First-principles data

Compound	Space group	Functional	Result
CsAlAs2S5	P1	hybrid DFT (HSE06)	calculated band gap Eg 2.8 eV
rhombohedral Fe₁₇Y₂	-	DFT (r2SCAN)	formation enthalpy 0.0 eV/atom